We ran HSE06 hybrid DFT on Hf2B (R3m) and found that its mean density of states in a window of roughly ±0.2 eV centred on E_F is 0.437 states/eV per atom.
When FeCoNi2 (P4/mmm) (+2% (001) biaxial strain) is calculated with DFT-LDA, the mean density of states in a window of roughly ±0.2 eV centred on E_F is 0.912 states/eV per atom, the Fermi velocity averaged over the Fermi surface is 2.836 10⁵ m/s, the spin polarization near E_F is -51.72 %, the largest atomic spin magnetic moment is 2.568 μ_B, the elastic strain energy is 8.330 meV/atom and the ⟨σ_∥⟩ (tension positive) is 6.066 GPa.
We ran GGA-PBEsol on MgScTi (P3m1) and found that its mean density of states in a window of roughly ±0.2 eV centred on E_F is 1.072 states/eV per atom, its Fermi velocity averaged over the Fermi surface is 1.615 10⁵ m/s, its isotropic shear modulus μ (Hill approximation) is 32.74 GPa, its isotropic Young's modulus in the Voigt–Reuss–Hill (VRH) scheme is 83.51 GPa, its C11 is 113.4 GPa and its C12 is 51.57 GPa.
When MAX-phase Mo2GaC (+2% strain along [1-100], no Poisson relaxation) is calculated with LAK, the mean density of states in a window of roughly ±0.2 eV centred on E_F is 0.530 states/eV per atom.
When NbB4 (P63/mmc) is calculated with HSE06 hybrid DFT, the mean density of states in a window of roughly ±0.2 eV centred on E_F is 0.194 states/eV per atom.
When TiNiCuAl (F-43m) is calculated with r2SCAN meta-GGA, the mean density of states in a window of roughly ±0.2 eV centred on E_F is 0.476 states/eV per atom, the Fermi velocity averaged over the Fermi surface is 3.305 10⁵ m/s, the isotropic shear modulus μ (Hill approximation) is 71.63 GPa, the isotropic Young's modulus in the Voigt–Reuss–Hill (VRH) scheme is 187.7 GPa, the C11 is 215.1 GPa and the C12 is 139.6 GPa.
We ran r2SCAN meta-GGA on AgCu3Al4 (Cmmm) and found that its mean density of states in a window of roughly ±0.2 eV centred on E_F is 0.234 states/eV per atom.
When VW3CN3 (P-6m2) is calculated with GGA-PBEsol, the mean density of states in a window of roughly ±0.2 eV centred on E_F is 0.422 states/eV per atom, the isotropic shear modulus μ (Hill approximation) is 256.7 GPa, the isotropic Young's modulus in the Voigt–Reuss–Hill (VRH) scheme is 632.4 GPa, the C11 is 728.7 GPa, the C12 is 198.7 GPa and the C13 is 196.8 GPa.